Simulation summary

## L12 MgAg<sub>3</sub>(111) surface
r2SCAN meta-GGA results
work function: 4.3 eV

## trigonal Zr<sub>5</sub>Te<sub>6</sub>(11-21) surface in P-3m1
r2SCAN meta-GGA results
work function: 4.0 eV

## L12 Ni3Pt in Pm-3m, (211) surface
r2SCAN meta-GGA results
work function: 4.7 eV

## orthorhombic lutetium nickelate(111) surface in Pnma
r2SCAN meta-GGA results
work function: 6.0 eV

## rhombohedral HoAu<sub>3</sub>Al<sub>7</sub>(10-10) surface in R-3c
DFT (PBEsol) results
work function: 4.2 eV

## tetragonal SmPdSb<sub>2</sub>(101) surface in P4/nmm
r2SCAN meta-GGA results
work function: 4.6 eV

## ScTi4N5 in I4/m, (001) surface
r2SCAN meta-GGA results
work function: 2.5 eV

## monoclinic La<sub>3</sub>CoZn(001) surface in P2<sub>1</sub>/m
r2SCAN meta-GGA results
work function: 2.8 eV

## monoclinic MgHf<sub>4</sub>N<sub>5</sub>(101) surface in C2/m
r2SCAN meta-GGA results
work function: 1.9 eV

## YCu4Zn2 in I4/mmm, (112) surface
r2SCAN meta-GGA results
work function: 3.8 eV

## orthorhombic Sc<sub>2</sub>Te(301) surface in Pnma
r2SCAN+rVV10 results
work function: 3.7 eV

## ThCo2Ni3 in Cmmm, (130) surface
r2SCAN meta-GGA results
work function: 3.8 eV

## Pr3Cu4Si4 in Immm, (112) surface
r2SCAN meta-GGA results
work function: 3.6 eV

## rhombohedral LaMg<sub>2</sub>Ni<sub>9</sub>(11-20) surface in R-3m
r2SCAN meta-GGA results
work function: 3.8 eV

## monoclinic V<sub>5</sub>C<sub>2</sub>(131) surface in C2/m
r2SCAN meta-GGA results
work function: 3.8 eV

## orthorhombic LaNi<sub>5</sub>Ge<sub>2</sub>(100) surface in Immm, spin-unpolarized
r2SCAN meta-GGA results
work function: 4.0 eV

## orthorhombic MnNiAs(112) surface in Pnma
r2SCAN meta-GGA results
work function: 4.4 eV

## ScPtGe in Pnma, (210) surface
r2SCAN meta-GGA results
work function: 3.9 eV

## Sc3TlC in Pm-3m, (110) surface
r2SCAN meta-GGA results
work function: 2.4 eV

## Fe4Al3 in I4/mmm, (001) surface
r2SCAN meta-GGA results
work function: 3.9 eV

## tetragonal Tb<sub>5</sub>Tl<sub>3</sub>(001) surface in I4/mcm
r2SCAN meta-GGA results
work function: 3.4 eV

## Sc2ZrN3 in Immm, (010) surface
r2SCAN meta-GGA results
work function: 2.1 eV

## hexagonal Zr<sub>4</sub>CuAl(11-20) surface in P-6m2
r2SCAN meta-GGA results
work function: 4.0 eV

## LiCu2Si in Fm-3m, (111) surface
r2SCAN meta-GGA results
work function: 3.2 eV